Computed values

compound, space group, system, method, result
Cs2ScBr5, "P4/mmm, #123", in the Cs2ScCl5 lattice, HSE06, calculated minimum direct energy gap 4.073 eV; isotropic shear modulus μ (Hill approximation) 8.98 GPa; Young's modulus (Voigt–Reuss–Hill average) 23.30 GPa; elastic stiffness c11 29.66 GPa; elastic stiffness c12 5.26 GPa; elastic stiffness c13 12.28 GPa
Au2CdGeTe4, "I-42m, #121", -, GAM, N(E) within ~0.2 eV of E_F 0.113 states/eV per atom